Simulation summary

Fe$_{5}$C$_{2}$ (C2/c, no. 15) by r2SCAN => states at the Fermi level per eV per atom of its element (Fe 3d) 0.53, states at the Fermi level per eV per atom of its element (C 2p) 0.17
Ni$_{5}$P (C2/m, no. 12) by r2SCAN => states at the Fermi level per eV per atom of its element (Ni 3d) 0.97, states at the Fermi level per eV per atom of its element (P 3p) 0.25
Ca$_{2}$TiRuO$_{6}$ (P2$_{1}$/c, no. 14) by r2SCAN => states at the Fermi level per eV per atom of its element (Ca 3d) 0.023, states at the Fermi level per eV per atom of its element (Ti 3d) 0.19, states at the Fermi level per eV per atom of its element (Ru 4d) 1.65, states at the Fermi level per eV per atom of its element (O 2p) 0.11
Rh$_{5}$GaAl$_{2}$ (Pbam, no. 55) by r2SCAN => states at the Fermi level per eV per atom of its element (Rh 4d) 0.76, states at the Fermi level per eV per atom of its element (Ga 4s) 0.037, states at the Fermi level per eV per atom of its element (Ga 4p) 0.18, states at the Fermi level per eV per atom of its element (Al 3p) 0.082
FePd$_{4}$Cu$_{4}$ (I4/mmm, no. 139) by r2SCAN => states at the Fermi level per eV per atom of its element (Fe 3d) 0.66, states at the Fermi level per eV per atom of its element (Pd 4d) 0.24, states at the Fermi level per eV per atom of its element (Cu 3d) 0.11
K$_{4}$LiCe$_{3}$Se$_{8}$ (R-3m, no. 166) by r²SCAN+rVV10 => states at the Fermi level per eV per atom of its element (Ce 5d) 0.005, states at the Fermi level per eV per atom of its element (Ce 4f) 4.88, states at the Fermi level per eV per atom of its element (Se 4p) 0.004
Ba$_{2}$Pt$_{3}$CuGa$_{4}$ (P-4m2, no. 115) by r2SCAN => states at the Fermi level per eV per atom of its element (Ba 5d) 0.51, states at the Fermi level per eV per atom of its element (Pt 5d) 0.28, states at the Fermi level per eV per atom of its element (Cu 3d) 0.11, states at the Fermi level per eV per atom of its element (Ga 4s) 0.069, states at the Fermi level per eV per atom of its element (Ga 4p) 0.60
RbMgZnF$_{6}$ (Imma, no. 74) by r2SCAN => states at the Fermi level per eV per atom of its element (Zn 3d) 0.78, states at the Fermi level per eV per atom of its element (F 2p) 0.37
La$_{3}$Co$_{4}$ (Immm, no. 71) by r2SCAN => states at the Fermi level per eV per atom of its element (La 5d) 0.29, states at the Fermi level per eV per atom of its element (La 4f) 0.023, states at the Fermi level per eV per atom of its element (Co 3d) 0.23
ScPdSi$_{2}$ (Cmcm, no. 63) by r2SCAN => states at the Fermi level per eV per atom of its element (Sc 3d) 0.63, states at the Fermi level per eV per atom of its element (Pd 4d) 0.13, states at the Fermi level per eV per atom of its element (Si 3p) 0.17
Ca2Pd2Ge3 (Cmcm) by r2SCAN => states at the Fermi level per eV per atom of its element (Ca 3d) 0.24, states at the Fermi level per eV per atom of its element (Pd 4d) 0.20, states at the Fermi level per eV per atom of its element (Ge 4s) 0.021, states at the Fermi level per eV per atom of its element (Ge 4p) 0.34
Zr6Ga2B (P-62m) by r2SCAN => states at the Fermi level per eV per atom of its element (Zr 4d) 1.36, states at the Fermi level per eV per atom of its element (Ga 4s) 0.025, states at the Fermi level per eV per atom of its element (Ga 4p) 0.51, states at the Fermi level per eV per atom of its element (B 2p) 0.39
Ba$_{5}$Si$_{6}$ (Cmmm, no. 65) by r2SCAN => states at the Fermi level per eV per atom of its element (Ba 5d) 0.59, states at the Fermi level per eV per atom of its element (Si 3p) 0.23
Ba2Mg3Zn4 (Cmce) by r2SCAN => states at the Fermi level per eV per atom of its element (Ba 5d) 1.04, states at the Fermi level per eV per atom of its element (Zn 3d) 0.006
La$_{3}$NiGa$_{3}$Sn$_{2}$ (P-62m, no. 189) by r2SCAN => states at the Fermi level per eV per atom of its element (La 5d) 0.73, states at the Fermi level per eV per atom of its element (La 4f) 0.069, states at the Fermi level per eV per atom of its element (Ni 3d) 0.94, states at the Fermi level per eV per atom of its element (Ga 4s) 0.073, states at the Fermi level per eV per atom of its element (Ga 4p) 0.27, states at the Fermi level per eV per atom of its element (Sn 5s) 0.020
Ni$_{2}$Cu$_{3}$Zn$_{3}$ (P-62m, no. 189) by r2SCAN => states at the Fermi level per eV per atom of its element (Ni 3d) 0.42, states at the Fermi level per eV per atom of its element (Cu 3d) 0.084, states at the Fermi level per eV per atom of its element (Zn 3d) 0.011